Simulation summary

compound  symmetry  system  method  remark  top zone-centre optical mode [cm^-1]
GeSnSe4  -  freestanding sheet  DFT-PBE  without LO-TO splitting  272
GeSiO4  C2221  -  DFT-PBEsol  without LO-TO splitting  1094
CdHg3Te4  P-4m2  +4.5% shear, axes [100] and [001]  r²SCAN+D4  without LO-TO splitting  146
Zr3GeO8  Cmmm  -  DFT-PBEsol  without LO-TO splitting  777
VCoSi  F-43m  -  PET-OMat-S+D3(BJ) (machine-learned potential)  without LO-TO splitting  374
Ti2RuCu  P21/m  -  DFT (LDA)  without LO-TO splitting  308
MoRu2Al  Fm-3m  -  optB88-vdW  without LO-TO splitting  299
BaCaSn2O6  Amm2  -  SevenNet-l3i5 (machine-learned potential)  without LO-TO splitting  723